DFT results

With ωB97X-D3(BJ), we obtain for gaseous Bi(OH)2⁻ (singlet, anion of: dihydroxobismuth) a central atom–ligand distance d(Bi–O) of 2.150 Å and an O–Bi–O angle of 96 °.

Calculations on gaseous Bi(OMe)⁺ (doublet, cation of: methoxobismuth) with ωB97X-D3(BJ) yield a distance between the bismuth and oxygen atoms of 1.958 Å.